First-principles data

| Formula | Space group | Functional | Density [g/cm³] | Energy above competing phases [meV/atom] | Cohesive energy [eV/atom] | States at Fermi level [per eV per atom] |
|---|---|---|---|---|---|---|
| orthorhombic silver arsenide | Pmmn | DFT-r2SCAN | 9.30 | 86 | 2.78 | 0.22 |